DD-RSH-CAM run on 4H-SiC in P63mc, K on C's site, on the 2b site with 4 Si neighbours at a mean 1.88 Å (remark: a lower state may be missing) finished: photoluminescence linewidth at 300 K for recombination of a conduction-band electron with the defect in charge state +2 = 0.33 eV
HSE06 run on zinc(II) selenide, Ti_Zn defect (remark: this method missed its lab check on levels) finished: photoluminescence linewidth at 300 K for recombination of a valence-band hole with the defect in charge state 0 = 0.30 eV
DD-RSH-CAM run on aluminum nitride, Hf_Al defect (remark: a lower state may be missing; this method missed its lab check on levels) finished: photoluminescence linewidth at 300 K for recombination of a valence-band hole with the defect in charge state 0 = 0.69 eV
DD-RSH-CAM run on zincblende boron nitride, As_N defect finished: photoluminescence linewidth at 300 K for recombination of a conduction-band electron with the defect in charge state +1 = 0.75 eV